DFT results

polar o-HfO2 with 6.25% of the cations replaced by La and 1.56% of the O sites left vacant as compensation, (001) thin film, in-plane biaxial strain +1%, one Hf30La2O63 quasirandom supercell, homogeneous ferroelectric switching along the Pbcm path in which O²⁻ penetrates the cation planes / DFT (LDA) (remark: the same calculation in r2SCAN+rVV10 missed its lab check; real films switch at far lower fields) / intrinsic coercive field from the path's steepest slope (forward): 17.7 MV/cm / intrinsic coercive field from the path's steepest slope (backward): 17.5 MV/cm
polar orthorhombic (Pca21) HfO2 with Y on 6.25% of the cation sites and compensating vacancies on 1.56% of the O sites, (111) film at -3% biaxial strain, one quasi-random Hf30Y2O63 cell, uniform polarization reversal through the tetragonal structure / DFT (r2SCAN) (remark: the same calculation in r2SCAN+rVV10 missed its lab check; real films switch at far lower fields) / intrinsic coercive field from the path's steepest slope (forward): 6.1 MV/cm / intrinsic coercive field from the path's steepest slope (backward): 7.3 MV/cm
noncentrosymmetric orthorhombic Pca2₁ polymorph of ZrO2, (101)-oriented film under 0% epitaxial (biaxial) strain, coherent switching by the shift-across (SA) path through Pbcm / r²SCAN+rVV10 (remark: this method missed its lab check; real films switch at far lower fields) / intrinsic coercive field from the path's steepest slope (forward): 14.1 MV/cm / intrinsic coercive field from the path's steepest slope (backward): 14.1 MV/cm
Hf-doped wurtzite Al0.75Sc0.25N with Hf on 6.25% of cation sites and charge-compensating vacancies on 2.08% of cation sites, (0001) film with εxx = εyy = +1% in the film plane, one Al32Sc12Hf3N48 SQS supercell, all dipoles reversed together via the layered hexagonal structure / DFT (PBEsol) (remark: the same calculation in r2SCAN+rVV10 missed its lab check; real films switch at far lower fields) / intrinsic coercive field from the path's steepest slope (forward): 12.9 MV/cm / intrinsic coercive field from the path's steepest slope (backward): 12.3 MV/cm
Hf-doped wurtzite Zn0.67Mg0.33O with Hf on 4.17% of cation sites and charge-compensating vacancies on 4.17% of cation sites, stress-free, single Zn28Mg16Hf2O48 special quasirandom structure, collective polarization reversal through the hexagonal-BN-like intermediate / DFT (LDA) (remark: the same calculation in r2SCAN+rVV10 missed its lab check; real films switch at far lower fields) / intrinsic coercive field from the path's steepest slope (forward): 5.5 MV/cm / intrinsic coercive field from the path's steepest slope (backward): 6.0 MV/cm
Hf0.5Zr0.5O2:(Sc,F) in the polar Pca2₁ phase, 3.12% cation-site Sc and 1.56% anion-site F, zero stress, one Zr16Hf15ScO63F SQS supercell, coherent switching path through the t-phase / r²SCAN+rVV10 (remark: this method missed its lab check; real films switch at far lower fields) / intrinsic coercive field from the path's steepest slope (forward): 15.0 MV/cm / intrinsic coercive field from the path's steepest slope (backward): 14.4 MV/cm
wurtzite Al0.75Sc0.25N with Mg on 8.33% of the cation sites and Zr on 8.33% of the cation sites, stress-free, one quasi-random Al28Sc12Zr4Mg4N48 cell, uniform polarization reversal through the layered hexagonal structure / DFT (PBEsol) (remark: the same calculation in r2SCAN+rVV10 missed its lab check; real films switch at far lower fields) / intrinsic coercive field from the path's steepest slope (forward): 5.9 MV/cm / intrinsic coercive field from the path's steepest slope (backward): 4.9 MV/cm
polar o-ZrO2 with 6.25% of the cations replaced by La and 1.56% of the O sites left vacant as compensation, 0% biaxially strained (111) film, disorder represented by a single Zr30La2O63 SQS, concerted polarization flip along the tetragonal pathway / DFT (LDA) (remark: the same calculation in r2SCAN+rVV10 missed its lab check; real films switch at far lower fields) / intrinsic coercive field from the path's steepest slope (forward): 17.0 MV/cm / intrinsic coercive field from the path's steepest slope (backward): 6.0 MV/cm
Si,C-codoped wurtzite AlN with 2.08% of the cation sites occupied by Si and 2.08% of the anion sites by C, stress-free, single Al47SiCN47 special quasirandom structure, collective polarization reversal through the hexagonal-BN-like intermediate / DFT (LDA) (remark: the same calculation in r2SCAN+rVV10 missed its lab check; real films switch at far lower fields) / intrinsic coercive field from the path's steepest slope (forward): 28.5 MV/cm / intrinsic coercive field from the path's steepest slope (backward): 28.5 MV/cm
Pca2₁ ZrO2 with an uncompensated oxygen-vacancy concentration of 1.56% of the O sublattice, (001) film at -2% biaxial strain (Zr32O63 cell), uniform switching through the Pbcm phase, oxygen moving across the cation layers / DFT (LDA) (remark: the same calculation in r2SCAN+rVV10 missed its lab check; real films switch at far lower fields) / intrinsic coercive field from the path's steepest slope (forward): 16.8 MV/cm / intrinsic coercive field from the path's steepest slope (backward): 17.0 MV/cm
HfO2:(Y,H) in the polar Pca2₁ phase, 3.12% cation-site Y and 1.56% anion-site H, zero stress, one Hf31YO63H SQS supercell, coherent switching path through the t-phase / DFT (LDA) (remark: the same calculation in r2SCAN+rVV10 missed its lab check; real films switch at far lower fields) / intrinsic coercive field from the path's steepest slope (forward): 16.9 MV/cm / intrinsic coercive field from the path's steepest slope (backward): 17.1 MV/cm
wurtzite-type AlN with zinc substituted on 8.33% and zirconium on 8.33% of the cation sites, (0001) film with εxx = εyy = -2% in the film plane, one Al40Zn4Zr4N48 SQS supercell, all dipoles reversed together via the layered hexagonal structure / r²SCAN+rVV10 (remark: this method missed its lab check; real films switch at far lower fields) / intrinsic coercive field from the path's steepest slope (forward): 40.7 MV/cm / intrinsic coercive field from the path's steepest slope (backward): 40.8 MV/cm
polar o-Hf0.5Zr0.5O2 with 3.12% of the cations replaced by Sr and 1.56% of the O sites left vacant as compensation, (001) thin film, in-plane biaxial strain -1%, one Zr16Hf15SrO63 quasirandom supercell, homogeneous ferroelectric switching along the Pbcm path in which O²⁻ penetrates the cation planes / DFT (r2SCAN) (remark: the same calculation in r2SCAN+rVV10 missed its lab check; real films switch at far lower fields) / intrinsic coercive field from the path's steepest slope (forward): 18.1 MV/cm / intrinsic coercive field from the path's steepest slope (backward): 18.9 MV/cm
N-doped Pca2₁ Hf0.5Zr0.5O2 with N substituting on 3.12% of the anion sublattice and compensating O vacancies on 1.56% of O sites, (001) thin film, in-plane biaxial strain 0%, one Hf16Zr16O61N2 quasirandom supercell, homogeneous ferroelectric switching along the Pbcm path in which O²⁻ penetrates the cation planes / DFT (LDA) (remark: the same calculation in r2SCAN+rVV10 missed its lab check; real films switch at far lower fields) / intrinsic coercive field from the path's steepest slope (forward): 19.4 MV/cm / intrinsic coercive field from the path's steepest slope (backward): 19.3 MV/cm
polar o-Hf0.5Zr0.5O2 with 6.25% of the cations replaced by Mg and 3.12% of the O sites left vacant as compensation, +2% biaxially strained (111) film, disorder represented by a single Hf15Zr15Mg2O62 SQS, concerted polarization flip along the tetragonal pathway / DFT (r2SCAN) (remark: the same calculation in r2SCAN+rVV10 missed its lab check; the tetragonal structure is distorted; real films switch at far lower fields) / intrinsic coercive field from the path's steepest slope (forward): 11.1 MV/cm / intrinsic coercive field from the path's steepest slope (backward): 8.9 MV/cm
wurtzite Al0.67Sc0.33N alloyed with Y at 16.7% of the cation sites, (0001) film with εxx = εyy = +2% in the film plane, one Al24Sc16Y8N48 SQS supercell, all dipoles reversed together via the layered hexagonal structure / DFT (PBEsol) (remark: the same calculation in r2SCAN+rVV10 missed its lab check; real films switch at far lower fields) / intrinsic coercive field from the path's steepest slope (forward): 8.6 MV/cm / intrinsic coercive field from the path's steepest slope (backward): 8.7 MV/cm
polar o-HfO2 with 12.5% of the cations replaced by Sc and 3.12% of the O sites left vacant as compensation, 0% biaxially strained (111) film, disorder represented by a single Hf28Sc4O62 SQS, concerted polarization flip along the tetragonal pathway / DFT (PBEsol) (remark: the same calculation in r2SCAN+rVV10 missed its lab check; the tetragonal structure is distorted; real films switch at far lower fields) / intrinsic coercive field from the path's steepest slope (forward): 16.2 MV/cm / intrinsic coercive field from the path's steepest slope (backward): 7.9 MV/cm
polar orthorhombic (Pca21) HfO2 with Sn on 6.25% of the cation sites, (111) film at 0% biaxial strain, one quasi-random Hf30Sn2O64 cell, uniform polarization reversal through the tetragonal structure / DFT (r2SCAN) (remark: the same calculation in r2SCAN+rVV10 missed its lab check; real films switch at far lower fields) / intrinsic coercive field from the path's steepest slope (forward): 21.0 MV/cm / intrinsic coercive field from the path's steepest slope (backward): 19.9 MV/cm
polar o-ZrO2 co-doped on the cation sublattice with Sr (6.25%) and Ta (12.5%), stress-free cell, one SQS of composition Zr26Ta4Sr2O64, uniform +P to -P reversal, polar ↔ spacer layers / DFT (r2SCAN) (remark: the same calculation in r2SCAN+rVV10 missed its lab check; another path to the same state is lower; real films switch at far lower fields) / intrinsic coercive field from the path's steepest slope (forward): 5.3 MV/cm / intrinsic coercive field from the path's steepest slope (backward): 6.2 MV/cm
polar o-HfO2 co-doped on the cation sublattice with Sr (3.12%) and Mo (3.12%), unstressed, one Hf30SrMoO64 SQS, uniform polarization inversion, SA-type oxygen displacement across the cation planes, Pbcm structure on the path / r²SCAN+rVV10 (remark: this method missed its lab check; real films switch at far lower fields) / intrinsic coercive field from the path's steepest slope (forward): 17.7 MV/cm / intrinsic coercive field from the path's steepest slope (backward): 19.1 MV/cm
wurtzite-type AlN with zinc substituted on 4.17% and tin on 4.17% of the cation sites, stress-free, single Al44Zn2Sn2N48 special quasirandom structure, collective polarization reversal through the hexagonal-BN-like intermediate / DFT (PBEsol) (remark: the same calculation in r2SCAN+rVV10 missed its lab check; real films switch at far lower fields) / intrinsic coercive field from the path's steepest slope (forward): 28.0 MV/cm / intrinsic coercive field from the path's steepest slope (backward): 28.2 MV/cm
polar o-HfO2 co-doped on the cation sublattice with Ba (3.12%) and Mo (3.12%), zero stress, one Hf30BaMoO64 SQS supercell, coherent switching path through the t-phase / r²SCAN+rVV10 (remark: this method missed its lab check; real films switch at far lower fields) / intrinsic coercive field from the path's steepest slope (forward): 12.7 MV/cm / intrinsic coercive field from the path's steepest slope (backward): 12.8 MV/cm
polar orthorhombic (Pca21) Hf0.5Zr0.5O2 with Ti on 12.5% of the cation sites, (111) film at +2% biaxial strain, one quasi-random Hf14Zr14Ti4O64 cell, uniform polarization reversal with oxygen crossing the cation planes, through Pbcm / DFT (PBEsol) (remark: the same calculation in r2SCAN+rVV10 missed its lab check; real films switch at far lower fields) / intrinsic coercive field from the path's steepest slope (forward): 13.4 MV/cm / intrinsic coercive field from the path's steepest slope (backward): 14.7 MV/cm
polar o-HfO2 co-doped on the cation sublattice with La (3.12%) and V (3.12%), unstressed, one Hf30LaVO64 SQS, uniform polarization inversion, SA-type oxygen displacement across the cation planes, Pbcm structure on the path / DFT (r2SCAN) (remark: the same calculation in r2SCAN+rVV10 missed its lab check; real films switch at far lower fields) / intrinsic coercive field from the path's steepest slope (forward): 17.1 MV/cm / intrinsic coercive field from the path's steepest slope (backward): 15.8 MV/cm